Computed values

| Compound | Case | Method | Remark | Electronic adsorption energy ΔE_ads, exothermic negative [eV] |
|---|---|---|---|---|
| pyridine adsorbed on α-quartz SiO2(0001) with 9.7 geminal silanols per nm² | molecular adsorption, coverage 0.70 nm⁻² | RPBE-D3//r2SCAN+rVV10 | the same calculation in r2SCAN+rVV10 missed its lab check | -0.59 |